Computed values

formula  system  method  remark  diffusion barrier along [10$\bar{1}$] [eV]  E$_{m}$ in the plane, perpendicular to [10$\bar{1}$] [eV]  lowest-direction migration energy relative to bulk [eV]  migration barrier in the easiest direction minus the bulk's, plus the segregation energy [eV]
diffusion of the pair of substitutional S and a vacancy on Si sites along the (131) twin boundary in C54 TiSi2  with a the shortest axis and c the longest  RPBE  not checked against measurements  1.92  2.07  1.04  -0.29